PBEsol run on AuAlO2 (R-3m) (remark: doubtful) finished: directionally averaged hole effective mass (harmonic mean) = 0.396 mₑ
PBE run on GaAlO3 (Cm) finished: directionally averaged hole effective mass (harmonic mean) = 4.026 mₑ
GFN1-xTB (tight binding) run on titania (No. 154), under biaxial strain of +2.4% in the (11-20) plane, other dimensions fixed (remark: doubtful) finished: directionally averaged hole effective mass (harmonic mean) = 2.713 mₑ [experiment: unstrained TiO2 (anatase, I41/amd): hole mass = 0.8 m_e (298 K)]
PW91 run on SnSi2S6 (No. 5) finished: directionally averaged hole effective mass (harmonic mean) = 1.741 mₑ
PBE run on BaCaYAsO6 (No. 216) (remark: doubtful) finished: directionally averaged hole effective mass (harmonic mean) = 1.354 mₑ
PBEsol run on Sc2InGa3N6 (No. 6), under biaxial strain of +2% in the (001) plane, other dimensions fixed (remark: doubtful: the gap is so narrow that the bands may be inverted) finished: directionally averaged hole effective mass (harmonic mean) = 0.534 mₑ
PBEsol run on Pb3HfTi2O9 (No. 65), under 6 GPa finished: directionally averaged hole effective mass (harmonic mean) = 0.430 mₑ
PBE+D3(BJ) run on SnZnO2 (P4mm) (remark: doubtful) finished: directionally averaged hole effective mass (harmonic mean) = 1.109 mₑ